Hf₃Nb₂In₃ (#71) | DFT (r2SCAN) | nearest neighbours (Nb–In): 2.97 Å | nearest neighbours (Hf–In): 2.98 Å
KTlGa2Br8 (R-3) | r²SCAN+rVV10 | nearest neighbours (Ga–Br): 2.32 Å | nearest neighbours (K–Br): 3.30 Å | nearest neighbours (Tl–Br): 3.57 Å
LiYb(CO₃)₂ (#15) | DFT (r2SCAN) | nearest neighbours (C–O): 1.27 Å | nearest neighbours (Li–O): 1.85 Å | nearest neighbours (Yb–O): 2.34 Å
CoPt₁₂Ga₃ (#123) | DFT (r2SCAN) | nearest neighbours (Co–Pt): 2.73 Å | nearest neighbours (Pt–Pt): 2.73 Å | nearest neighbours (Pt–Ga): 2.75 Å
LiBaCuAs2 (I-4m2) | DFT (r2SCAN) | nearest neighbours (Cu–As): 2.58 Å | nearest neighbours (Li–As): 2.58 Å | nearest neighbours (Ba–As): 3.41 Å
Ba₃Ca₂ (#161) | DFT (r2SCAN) | nearest neighbours (Ca–Ca): 3.55 Å | nearest neighbours (Ba–Ca): 4.02 Å
Cu2AsO4 (P-1) | r²SCAN+U | nearest neighbours (As–O): 1.65 Å | nearest neighbours (Cu–O): 1.86 Å
TiMo (#74) | DFT (r2SCAN) | nearest neighbours (Mo–Mo): 2.59 Å | nearest neighbours (Ti–Mo): 2.75 Å